{"compound": "caesium peroxide (Cs2O2)", "space_group": "Immm", "system": "(011) surface", "method": "DFT (r2SCAN)", "adsorption energy of H2O on a metal or metalloid ion [eV]": -0.98, "adsorption energy of NH3 on a metal or metalloid ion [eV]": -0.48, "adsorption energy of H2O on a metal or metalloid ion less that of NH3 [eV]": -0.50}
{"compound": "Sr5Ta4O15 (0001)", "space_group": "P-3m1", "method": "DFT (r2SCAN)", "adsorption energy of H2O on a metal or metalloid ion [eV]": -0.94, "adsorption energy of CO on a metal or metalloid ion [eV]": -0.33, "adsorption energy of CO on a metal or metalloid ion less that of H2O [eV]": 0.61}
{"compound": "Ti2VO4 (010)", "space_group": "Fdd2", "method": "r²SCAN+U", "adsorption energy of H2O on a metal or metalloid ion [eV]": -1.16, "adsorption energy of NH3 on a metal or metalloid ion [eV]": -1.27, "adsorption energy of H2O on a metal or metalloid ion less that of NH3 [eV]": 0.11}
{"compound": "FeTi2O5", "space_group": "Cmcm", "system": "(023) surface, on: cation", "method": "r²SCAN+U", "adsorption energy of H2O on a metal or metalloid ion [eV]": -0.78, "adsorption energy of NH3 on a metal or metalloid ion [eV]": -0.99, "adsorption energy of H2O on a metal or metalloid ion less that of NH3 [eV]": 0.21}
{"compound": "cubic double perovskite Ba2ZnUO6 (110)", "method": "DFT (r2SCAN)", "remark": "with the H2O split", "adsorption energy of H2O on a metal or metalloid ion [eV]": -1.33, "adsorption energy of H2O on a metal or metalloid ion less that of NH3 [eV]": -0.60}
{"compound": "kagome-staircase manganese(II) orthovanadate (110)", "method": "r²SCAN+U", "adsorption energy of H2O on a metal or metalloid ion [eV]": -1.20, "adsorption energy of NH3 on a metal or metalloid ion [eV]": -1.31, "adsorption energy of H2O on a metal or metalloid ion less that of NH3 [eV]": 0.11}
{"compound": "Ca2V3O8 (100)", "space_group": "C2/m", "system": "on: cation", "method": "DFT (r2SCAN)", "adsorption energy of H2O on a metal or metalloid ion [eV]": -1.18, "adsorption energy of NH3 on a metal or metalloid ion [eV]": -0.97, "adsorption energy of H2O on a metal or metalloid ion less that of NH3 [eV]": -0.21}
{"compound": "Mn2VO5 (001)", "space_group": "Pnma", "system": "on: cation", "method": "r²SCAN+U", "adsorption energy of H2O on a metal or metalloid ion [eV]": -0.97, "adsorption energy of NH3 on a metal or metalloid ion [eV]": -1.17, "adsorption energy of H2O on a metal or metalloid ion less that of NH3 [eV]": 0.20}
{"compound": "Lu2WO6 (013)", "space_group": "P2/c", "method": "DFT (r2SCAN)", "remark": "with the H2O split", "adsorption energy of H2O on a metal or metalloid ion [eV]": -1.71, "adsorption energy of H2O on a metal or metalloid ion less that of NH3 [eV]": -0.35}
{"compound": "BaV4O8 (001)", "space_group": "C2/m", "method": "r²SCAN+U", "adsorption energy of H2O on a metal or metalloid ion [eV]": -1.24, "adsorption energy of CO on a metal or metalloid ion [eV]": -0.31, "adsorption energy of CO on a metal or metalloid ion less that of H2O [eV]": 0.93}
{"compound": "MgFeTi4O10 (010)", "space_group": "Amm2", "method": "r²SCAN+U", "adsorption energy of H2O on a metal or metalloid ion [eV]": -1.02, "adsorption energy of CO on a metal or metalloid ion [eV]": -0.39, "adsorption energy of CO on a metal or metalloid ion less that of H2O [eV]": 0.63}
{"compound": "Ag2ZrTeO6 (11-23)", "space_group": "R-3", "method": "DFT (r2SCAN)", "adsorption energy of H2O on a metal or metalloid ion [eV]": -1.07, "adsorption energy of NH3 on a metal or metalloid ion [eV]": -1.07, "adsorption energy of H2O on a metal or metalloid ion less that of NH3 [eV]": 0.00}
{"compound": "pyrochlore gadolinium ruthenate (110)", "method": "DFT (r2SCAN)", "remark": "with the H2O split", "adsorption energy of H2O on a metal or metalloid ion [eV]": -1.68, "adsorption energy of H2O on a metal or metalloid ion less that of NH3 [eV]": -0.06}
{"compound": "Ca2BiO2(AsO4)", "space_group": "Cmc21", "system": "(130) surface", "method": "DFT (r2SCAN)", "adsorption energy of H2O on a metal or metalloid ion [eV]": -1.05, "adsorption energy of CO on a metal or metalloid ion [eV]": -0.38, "adsorption energy of CO on a metal or metalloid ion less that of H2O [eV]": 0.67}
{"compound": "Ho2Mn2O7", "space_group": "Fd-3m", "system": "(211) surface", "method": "DFT (r2SCAN)", "remark": "with the H2O split", "adsorption energy of H2O on a metal or metalloid ion [eV]": -2.75, "adsorption energy of H2O on a metal or metalloid ion less that of NH3 [eV]": -1.04}
{"compound": "calcium metavanadate (CaV2O6)", "space_group": "C2/m", "system": "(20-1) surface", "method": "DFT (r2SCAN)", "adsorption energy of H2O on a metal or metalloid ion [eV]": -0.98, "adsorption energy of NH3 on a metal or metalloid ion [eV]": -0.99, "adsorption energy of H2O on a metal or metalloid ion less that of NH3 [eV]": 0.01}